When the reaction Al-O + H2S → Al-SH + H-O of one molecule with one Al-O bond in glassy Al2O3 (search over bonds of this kind, lowest result) is calculated with rev-vdW-DF2 on r²SCAN+rVV10 geometries (remark: the same calculation in r2SCAN+rVV10 missed its lab check on reaction energies; a learned potential made the glass; the search is unsure in glasses with a metal; the attacked bond doesn't fully break), the E(product) − E(empty glass) − E(free molecule) is 0.32 eV. When rutile TiO2 with 2 Hf for Ti in 8 formula units (one quasi-random cell, stress-free, space group P1, the ideal rutile cell's axes a ≤ b) is calculated with PBEsol on r²SCAN+rVV10 geometries (remark: this method missed its lab check), the optical dielectric constant ε_opt (E ∥ a) is 6.41, the ion-clamped dielectric constant along b is 6.41 and the electronic (ion-clamped) permittivity along c is 7.55. We ran rev-vdW-DF2 on C interstitial inside the layer of free-standing monolayer 2H-WS2 (remark: the same atoms are lower as another defect; one charge is never the lowest in HSE06 (negative U); such values missed their lab check) and found that its (1+/2+) thermodynamic transition level above the valence band edge is 0.10 eV, its (1+/2+) thermodynamic transition level below the conduction band edge is 1.77 eV, its vacuum-aligned ε(+2/+1) is -5.83 eV, its (0/1+) thermodynamic transition level above the valence band edge is -0.23 eV, its (0/1+) thermodynamic transition level below the conduction band edge is 2.09 eV and its vacuum-aligned ε(+1/0) is -6.16 eV. We ran HSE06 on r²SCAN geometries on an O atom (bonded to 1 Ga and 3 Zn; 1.67 Å from the defect) at an O vacancy holding two H (charge +2; as one H on metal and a hydroxyl; the missing O was bonded to 1 Ga and 3 Zn; nearest metals Ga at 1.7 Å, Zn at 2.0 Å, Zn at 2.1 Å, Zn at 2.4 Å and Ga at 3.3 Å) in a-InGaZnO (In:Ga:Zn = 1:3:6) (remark: such values missed their lab check; a learned potential made the glass; includes a lasting rearrangement of the glass) and found that its electric quadrupole coupling constant C_Q of the O-17 nucleus is -2.32 MHz. When the reaction CO2* → CO* + O* on Ir(111) precovered with 9.7 O per nm² (1.03 nm² cell) is calculated with rev-vdW-DF2 (remark: the layer rearranges into a higher form than its reference, and a lower one may exist; the search may have missed a lower arrangement of the layer), the O-C bond length in the transition state (breaking bond) is 1.89 Å, the rigid-slab imaginary frequency at the first-order saddle point, given as a positive number is 294 cm⁻¹, the Bader charge on the adsorbate in the transition state (net) is -0.64 e and the zero-point energy correction to the forward activation energy is -0.05 eV. When the gas-phase reaction Al(N(CH3)2)2(CH3) → Al(N(CH3)2)2 + CH3 is calculated with a collision-limit estimate on r²SCAN-D4//PBE0-D3(BJ) with Lindemann falloff (remark: not checked against measurements), the lg(k_upper / s⁻¹) at 300 °C, 100 Pa of N2 is -11.6. When Gd,Ta-codoped polar orthorhombic HfO2 (Pca2₁) with 6.25% Gd and 6.25% Ta on the cation sites (zero stress, single Hf28Gd2Ta2O64 SQS, single domain, axis 1 ∥ long axis, axis 3 ∥ P (fluorite reference)) is calculated with PBEsol (remark: not checked against measurements), the d33 is -2.2 pm/V, the d31 is -2.9 pm/V, the d32 is -1.8 pm/V, the d15 is -2.5 pm/V, the d24 is 8.2 pm/V and the d33,f (clamped film, along c) is -3.76 pm/V. When the reaction Ru(tmm)(CO)3 → C7H5O3Ru* + H* (by C-H scission; Ru(tmm)(CO)3 = tricarbonyl(trimethylenemethane)ruthenium) at a full inhibitor layer of pentanenitrile (bound by BuCN → C5H8N* + ½ H2; 2.5 per nm²) on bare Ru(0001) slab (A = 1.57 nm² per cell) is calculated with r²SCAN+rVV10, the C–H distance between the reacting atoms in the transition state is 1.62 Å, the H–Ru distance between the reacting atoms in the transition state is 1.64 Å and the C–Ru distance between the reacting atoms in the transition state is 3.02 Å. We ran r²SCAN+rVV10 on O2 adsorbed on bare Ge(100), with buckled dimers (p(2×2)) (coverage 0.78 per nm², reacted: split into 2 × O (on Ge), 1 O-O bond opened) (remark: this method missed its lab check; other products may be lower) and found that its reaction energy for chemisorption from the gas, with reaction at the surface (negative = exothermic) is -5.18 eV. When amorphous indium zinc oxide (In:Zn = 1:3 in atomic ratio) with interstitial oxygen (at a site where it rests at charge 0 as a peroxide ion, with O bonded to Zn at 1.94 Å, In at 2.17 Å, and O bonded to Zn at 1.98 Å, In at 2.24 Å, In at 2.63 Å) is calculated with HSE06 (remark: a learned potential made the glass; not checked against measurements, and a related check on crystals missed; the RPA puts such levels lower in energy; one site in one model; includes a lasting rearrangement of the glass), the (2−/0) thermodynamic transition level below the conduction band edge is 0.62 eV. When the reaction Ga* + 3 CH3OH(g) → Ga vacancy holding 3 H + Ga(OCH3)3(g) at a top Ga atom (originally bonded to 3 O) on bare β-Ga2O3(010) (1.37 nm² cell) is calculated with RPBE//r²SCAN+rVV10 (remark: r2SCAN+rVV10 missed its lab check on which materials etch; the surface is metastable, as it has a lower form), the energy of the overall reaction per atom removed is -1.89 eV. We ran r²SCAN+rVV10 on antipolar Pbca-ZrO2 with 6.25% of the host cations replaced by gallium and 1.56% of the oxygen sites left vacant to compensate (stress-free, Zr30Ga2O63 SQS supercell, one configuration) (remark: not checked against measurements) and found that its shortest pseudocubic lattice parameter is 5.024 Å, its middle pseudocubic lattice parameter is 5.083 Å and its largest pseudocubic lattice parameter is 5.238 Å. When a vacuum-separated ZrO2 (110) slab containing 8 cation planes and constructed from the non-centrosymmetric orthorhombic structure (space group Pca2_1) (c-axis polarization, 3 H2O added to each side of the slab, in-plane cell area 37 Å²) is calculated with r²SCAN+rVV10 (remark: this method missed its lab check), the surface formation energy (mean of both faces, relative to the crystal and free H2O at 0 K) is -0.32 J m⁻² and the total-energy change on adsorption per H2O added to the pristine slab (negative if stabilizing) is -1.705 eV. When a vacancy of N in wurtzite AlN (space group P63mc) (charge +2, spin 1/2, about C3v symmetry, nucleus: N with 4 Al at 1.82 to 1.93 Å, 3.17 Å from the atom with the most spin, mean of 3 alike) is calculated with DD-PBE0 on HSE06 geometries, the ¹⁴N Fermi contact hyperfine constant is 2.40 MHz, the dipolar hyperfine coupling T of ¹⁴N (A∥ = A_iso + 2T) is 0.86 MHz, the ¹⁴N quadrupole coupling constant e²qQ/h is 0.33 MHz and the Voronoi spin population of the atom is 0.017 electrons. When a vacuum-separated Hf0.5Zr0.5O2 (111) slab containing 5 cation planes and constructed from the non-centrosymmetric orthorhombic structure (space group Pca2_1) (spontaneous polarization along c, Hf/Zr/Hf/Zr plane sequence, top and bottom surfaces each with 1 H2O added per 45 Å²) is calculated with r²SCAN+rVV10 (remark: this method missed its lab check; includes the effect of the field from its faces' net charge), the total-energy change on adsorption per H2O added to the pristine slab (negative if stabilizing) is -1.721 eV. When Mg-doped layered hexagonal ZnO (33.3% of cation sites, layers held flat) (stress-free, Zn32Mg16O48 SQS supercell, one configuration) is calculated with r²SCAN+rVV10, the ECN(Zn) is 4.6, the d_mean(Zn), bond length is 2.037 Å, the ECN(Mg) is 4.8, the d_mean(Mg), bond length is 2.029 Å, the ECN(O) is 4.7 and the d_mean(O), bond length is 2.034 Å. When a-In2O3 containing one excess H2O as molecular water or two hydroxyls (at a site beside a void where it rests at charge 0 as two hydroxyls, with O bonded to In at 2.18 Å, In at 2.22 Å, In at 2.27 Å, and O bonded to In at 2.19 Å, In at 2.20 Å, In at 2.35 Å) is calculated with DD-PBE0 (remark: a learned potential made the glass; not checked against measurements, and a related check on crystals missed; one site in one model), the ΔE(molecule → 2 OH) is -0.11 eV. We ran ωB97M-V/SMD//B3LYP-D4 on aqueous Si–Si hydrolysis of the silicon model cluster SiHF2–SiH3 (associative route in pure H₂O, 3 explicit waters in addition to the reactants) (remark: this method missed its lab check) and found that its Δ‡G at 25 °C (greatest increase from the reactants or any preceding local minimum) is 84.0 kJ mol⁻¹ and its log10 of the per-bond transition state theory rate in s⁻¹ at 25 °C in pure H2O is -1.9. When an In atom (bonded to 7 O; 2.70 Å from the defect) at interstitial H (charge +1; as a hydroxyl; nearest metals In at 2.4 Å, In at 2.6 Å, In at 2.7 Å, In at 2.7 Å and Ga at 2.9 Å) in amorphous In-Ga oxide (In:Ga = 2:1) is calculated with r²SCAN (remark: such values missed their lab check, which had only other elements; a learned potential made the glass; the sign means little, as η is near 1), the C_Q(¹¹⁵In) is -256 MHz and the quadrupole asymmetry parameter η is 0.98. We ran transition-state theory on optB88-vdW//r²SCAN+rVV10 on the reaction O-H* + HfCp2Cl2 → O-Hf(C5H5)2Cl* + HCl (HfCp2Cl2 = dichlorobis(cyclopentadienyl)hafnium) at a full inhibitor layer of acetylacetone (enol) (bound by Hacac + OH* → C5H7O2* + H2O; 3.3 per nm²) on amorphous HfO2 with 6.7 OH per nm² (1.19 nm² cell, gas at 10 Pa) (remark: not checked against measurements; from a constrained structure, not a true saddle; one patch of a glass that a learned potential made; with estimated vibrations) and found that its lg(k/s⁻¹) for the reaction starting from the adsorbed state, 250 °C is -20.7. When a free-standing [010] nanowire (d = 1.32 nm) of TiSi2 (space group Fddd) (bulk lattice parameters ordered a < b < c, periodic unit Ti27Si54 with 81 atoms) is calculated with PBEsol on rescaled r²SCAN geometries (remark: not checked against measurements; partly reconstructed from the ideal cut), the formation energy per atom relative to the parent bulk crystal at 0 K is 0.557 eV per atom and the excess energy normalized by the nominal surface area at 0 K is 2.13 J m⁻². We ran DD-RSH-CAM on a nitrogen interstitial defect (N_i) in alpha-quartz SiO2 (space group P3221) (remark: a lower state may be missing; the carriers may be the host's own; a charge may not be stable; the host's gap may be too wide; this method missed its lab check) and found that its (2+/3+) thermodynamic transition level above the valence band edge is 1.95 eV and its (2+/3+) thermodynamic transition level below the conduction band edge is 8.97 eV. When a polycrystalline fcc Ag conductor line with an insulating liner 1 nm thick (2:1 depth:width trench, 295 K, diffuse surface scattering, grain length = wire width) is calculated with r²SCAN + a Boltzmann-Landauer line model (remark: not checked against measurements; some of the line model's inputs missed their lab checks; the comparison may favor copper; the grain boundaries' resistance may not be converged; the grain boundaries' resistance may depend on the cell), the ratio of line resistance to that of Cu with a 2 nm liner, 10 nm trench is 0.680, the ratio of line resistance to that of Cu with a 2 nm liner, 20 nm trench is 0.929 and the ratio of line resistance to that of Cu with a 2 nm liner, 50 nm trench is 1.04. When the reaction Me-amd* → CH3CNCH3* + CH3N* on Si-terminated MnP-type RhSi(011) (axes b < a < c) (Me-amd: N,N'-dimethylacetamidinate) is calculated with rev-vdW-DF2, the N-C bond length in the transition state (breaking bond) is 2.10 Å, the rigid-slab imaginary frequency at the first-order saddle point, given as a positive number is 225 cm⁻¹, the Bader charge on the adsorbate in the transition state (net) is -1.50 e and the zero-point energy correction to the forward activation energy is -0.11 eV.